Q: What does r²SCAN+SOC give for a (10-10)-oriented trigonal Y3Ag2Al surface [P-3m1, No. 164] (t_film = 8.7 Å)?
A: The γ_surf is 1.2 J m⁻².

Task: estimate the r²SCAN result for the (10-11) surface of CeTi2O6 [P-31m] (13.0 Å film).
Answer: γ_surf 0.8 J m⁻²

Q: What does r²SCAN give for a (100)-oriented orthorhombic ordered Hg0.5Zn0.5Te surface [Pna2_1, No. 33] (t_film = 11.5 Å)?
A: The γ_surf is 0.2 J m⁻².

Task: estimate the SOGGA result for a (10-10)-oriented hexagonal CoAl6Ge2 surface [P-62m, No. 189] (t_film = 5.7 Å) (remark: doubtful: it includes the strain energy of another functional's geometry).
Answer: γ_surf 1.0 J m⁻²

Task: estimate the GGA-PBEsol result for the (100) surface of Ti2Zn5Si [Pbam] (8.2 Å film).
Answer: γ_surf 2.1 J m⁻²

Task: estimate the GGA-PBEsol result for a (0001)-oriented rhombohedral Ta2Mo3 surface [R-3m, No. 166] (t_film = 4.6 Å).
Answer: γ_surf 3.6 J m⁻²

Task: estimate the r²SCAN result for a (100)-oriented tetragonal CaIrNiP2 surface [I-4m2, No. 119] (t_film = 3.9 Å).
Answer: γ_surf 1.0 J m⁻²

Task: estimate the GGA-PBEsol result for the (110) surface of TaRuO4 [I41md] (7.2 Å film).
Answer: γ_surf 1.5 J m⁻²

Task: estimate the HSE06 result for the (010) surface of In2Al3As5 [Cm] (4.1 Å film).
Answer: γ_surf 0.5 J m⁻²

Q: What does HISS give for a (10-11)-oriented rhombohedral Ta6Zn7 surface [R-3m, No. 166] (t_film = 12.8 Å) (remark: doubtful: it includes the strain energy of another functional's geometry)?
A: The γ_surf is 2.7 J m⁻².

Task: estimate the GGA-PBEsol result for a (110)-oriented orthorhombic Zr3RuO surface [Cmcm, No. 63] (t_film = 6.3 Å).
Answer: γ_surf 1.9 J m⁻²

Q: What does GGA-PBEsol give for a (100)-oriented orthorhombic YMn2PN surface [Cmcm, No. 63] (t_film = 7.1 Å)?
A: The γ_surf is 2.3 J m⁻².

Task: estimate the mBEEF result for a (11-20)-oriented rhombohedral CdAl4Sb4S surface [R3m, No. 160] (t_film = 8.7 Å) (remark: doubtful: it includes the strain energy of another functional's geometry).
Answer: γ_surf 0.6 J m⁻²

Task: estimate the HSE06 result for a (100)-oriented tetragonal KAg2PSe4 surface [I-42m, No. 121] (t_film = 13.7 Å).
Answer: γ_surf 0.1 J m⁻²

Task: estimate the vdW-DF-C09 result for the (010) surface of Au4CuGa [Cmmm] (10.9 Å film) (remark: doubtful: it includes the strain energy of another functional's geometry).
Answer: γ_surf 1.4 J m⁻²

Q: What does r²SCAN+SOC give for a (10-10)-oriented hexagonal Ca2Pd6As3 surface [P-62m, No. 189] (t_film = 18.9 Å) (remark: doubtful: it includes the strain energy of another functional's geometry)?
A: The γ_surf is 0.9 J m⁻².

Q: What does GGA-PBEsol give for a (101)-oriented tetragonal Nb3Si2 surface [P4/mbm, No. 127] (t_film = 10.8 Å)?
A: The γ_surf is 2.7 J m⁻².

Q: What does WC give for the (110) surface of TiPd [P4/mmm] (21.7 Å film) (remark: doubtful: it includes the strain energy of another functional's geometry)?
A: The γ_surf is 2.1 J m⁻².

Task: estimate the optB86b-vdW result for a (110)-oriented orthorhombic La2AuCu surface [Pmn2_1, No. 31] (t_film = 7.9 Å) (remark: doubtful: it includes the strain energy of another functional's geometry).
Answer: γ_surf 1.1 J m⁻²

Task: estimate the LDA result for a (010)-oriented monoclinic Y2Zr2O7 surface [C2/m, No. 12] (t_film = 14.1 Å) (remark: doubtful: it includes the strain energy of another functional's geometry).
Answer: γ_surf 1.4 J m⁻²

Q: What does GGA-PBEsol give for a (10-10)-oriented hexagonal FePt2 surface [P-62m, No. 189] (t_film = 19.1 Å)?
A: The γ_surf is 2.1 J m⁻².

Q: What does GGA-PBEsol give for the (110) surface of TaV4Mo5 [P4/mmm] (8.7 Å film)?
A: The γ_surf is 2.9 J m⁻².

Task: estimate the GGA-PBEsol result for a (10-10)-oriented rhombohedral InTeS2 surface [R-3m, No. 166] (t_film = 10.9 Å).
Answer: γ_surf 0.3 J m⁻²

Q: What does PET-OMAD-S+D3(BJ) (machine-learned potential) give for a (11-20)-oriented trigonal ordered Al0.5Ga0.5N surface [P3m1, No. 156] (t_film = 4.7 Å)?
A: The γ_surf is 2.6 J m⁻².

Q: What does HSE06 give for the (10-10) surface of BaTlSb [P63mc] (12.6 Å film) (remark: doubtful: it includes the strain energy of another functional's geometry)?
A: The γ_surf is 0.6 J m⁻².

Q: What does rMS-RPBEl give for a (11-20)-oriented hexagonal V4AuSiC2 surface [P-6m2, No. 187] (t_film = 5.8 Å) (remark: doubtful: it includes the strain energy of another functional's geometry)?
A: The γ_surf is 2.6 J m⁻².

Task: estimate the LDA result for a (010)-oriented monoclinic Sc6PAs5 surface [C2/m, No. 12] (t_film = 5.7 Å) (remark: doubtful: it includes the strain energy of another functional's geometry).
Answer: γ_surf 1.7 J m⁻²

Task: estimate the GGA-PBEsol result for a (001)-oriented monoclinic MgPd2Ag6 surface [C2/m, No. 12] (t_film = 6.0 Å).
Answer: γ_surf 1.3 J m⁻²

Task: estimate the HISS result for a (100)-oriented tetragonal Cd3Hg2S4Se surface [I-4m2, No. 119] (t_film = 4.2 Å) (remark: doubtful: it includes the strain energy of another functional's geometry).
Answer: γ_surf 0.3 J m⁻²

Q: What does CHGNet 0.3.0 (machine-learned potential) give for a (010)-oriented monoclinic Ti3C2O surface [C2/m, No. 12] (t_film = 13.6 Å)?
A: The γ_surf is 1.5 J m⁻².

Q: What does GGA-PBEsol give for a (110)-oriented cubic MgRhNiIn surface [F-43m, No. 216] (t_film = 8.8 Å)?
A: The γ_surf is 1.4 J m⁻².

Task: estimate the HSE06 result for a (001)-oriented monoclinic Hf2Ta2C3 surface [C2/m, No. 12] (t_film = 5.3 Å) (remark: doubtful: it includes the strain energy of another functional's geometry).
Answer: γ_surf 2.7 J m⁻²